When the (110) surface plane of Ru4FeIr4 (I4/mmm) (11.3 Å thin film) is calculated with PET-OMat-S (machine-learned potential), the surface energy σ is 3.11 J/m^2.